Calculated properties

| Compound | Symmetry | Theory | Remark | Highest Γ-point phonon frequency [1/cm] |
|---|---|---|---|---|
| Sc2S2Se | Immm | PET-MAD-S 1.6 (machine-learned potential) | without LO-TO splitting | 320 |